Calculations on AlPd3 (Cmmm, orthorhombic) (in the unit cell of Ni3Al) with hybrid DFT (HSE06) (remark: doubtful) yield a ⟨vF⟩ of 6.568 10⁵ m/s.
With SCAN+rVV10, we obtain for Nb2MoNi (P4/mmm) (remark: doubtful) a ⟨vF⟩ of 3.379 10⁵ m/s.
With DFT (LDA), we obtain for RuTa (Cmcm, orthorhombic) (in the unit cell of TaCu) (remark: doubtful) a ⟨vF⟩ of 3.518 10⁵ m/s.
With hybrid DFT (HSE06), we obtain for SnInAu2 (P4/mmm, tetragonal) (in the unit cell of Au2AgSn) (remark: doubtful) a ⟨vF⟩ of 10.13 10⁵ m/s.
With DFT (PBEsol), we obtain for L12 FeNi3 (+4.5% (111) biaxial strain, out-of-plane dimension fixed) (remark: doubtful) a ⟨vF⟩ of 3.059 10⁵ m/s.
Calculations on InHf2N (R-3m, rhombohedral) (-1% [11-20] uniaxial strain) with WC (remark: doubtful) yield a ⟨vF⟩ of 4.630 10⁵ m/s.
Calculations on WCo2Ni (P4/mmm) with WC yield a ⟨vF⟩ of 2.371 10⁵ m/s.
With r²SCAN+rVV10, we obtain for Ni2RhW (I4/mmm, tetragonal) (ε_biax = -1.5% in the (100) plane) a ⟨vF⟩ of 3.409 10⁵ m/s.
Calculations on CdTeSe2 (C2/m, monoclinic) with DFT (LDA) (remark: doubtful) yield a ⟨vF⟩ of 4.432 10⁵ m/s.
Calculations on GaNi3 (I4/mmm, tetragonal) with r²SCAN+rVV10 yield a ⟨vF⟩ of 1.821 10⁵ m/s.
Calculations on UAl3 (Pm-3m) (+0.75% uniaxial strain along [001]) with DFT (PBEsol) (remark: not the ground state; doubtful) yield a ⟨vF⟩ of 1.908 10⁵ m/s.
Calculations on CuAu2As (P4/mmm, tetragonal) with hybrid DFT (HSE06) (remark: doubtful) yield a ⟨vF⟩ of 12.16 10⁵ m/s.
With MS1, we obtain for AlHfS2 (R-3m, rhombohedral) (remark: doubtful) a ⟨vF⟩ of 5.677 10⁵ m/s.
With AM05, we obtain for RuPtRhAl (F-43m) (on the lattice of RuPtNiAl) a ⟨vF⟩ of 2.253 10⁵ m/s.
Calculations on ZrV2 (P6/mmm) with DFT (PBEsol) (remark: doubtful) yield a ⟨vF⟩ of 2.505 10⁵ m/s.
With DFT (PBEsol), we obtain for Heusler HfCo2Sn (Fm-3m) a ⟨vF⟩ of 2.713 10⁵ m/s and a maximum site-projected spin moment of 1.051 Bohr magnetons.